Computed values

Mg2LaPd (space group #63) by r2SCAN => a 4.334 Å, unit-cell edge length b 10.49 Å, length of lattice vector c 8.362 Å
Y6In2NO (space group #225) by r2SCAN => a 9.580 Å